## LiYNCl(11-20) surface (space group R3m), 7.0 Å thick film
PBE results
E_vac − E_VBM: 3.65 eV

## Fe2Co (space group Fmmm)
RPBE results
net magnetization: 2.26 μB/atom

## Hg2ZnSTe2 (space group Imm2)
Stillinger-Weber (force field) results
lowest Γ-point phonon frequency excluding acoustic modes (imaginary reported as negative): 46.54 cm⁻¹

## alpha-Mn-type Re24Ti5, neutral V_Ti center (next to 15 Re and 1 Ti), 29-atom host supercell
PBEsol results
DOS within ~0.4 eV of E_F: 0.751 states/eV per atom